Formula; System; Method; Remark; Result
otherwise clean Si(001)-2×1 under +1.5% in-plane strain; "reaction PH2* → PH* + H* (decomposition of an adsorbed fragment; the group's H moves to a surface Si atom that is two bonds from its site, and its P atom bonds to a surface Si atom that is bonded to its site) at the two atoms of one dimer (Si-PH2 and Si-H), lateral cell area of 2.44 nm²"; r2SCAN+rVV10; "a bare dimer is flat rather than buckled in some state; on this stretched face a flat dimer may be lower"; "length of the new H-Si bond in the product 1.49 Å; length of the new P-Si bond in the product 2.28 Å"
otherwise H-covered 4H-SiC(0001); "reaction H2(g) + Cl* → H* + HCl(g) (exchange with a surface group; the two bonds swap partners) at a surface Si atom, a neighbouring Si bears H, 0.98 nm² cell"; r2SCAN+rVV10; -; length of the new H-Si bond in the product 1.49 Å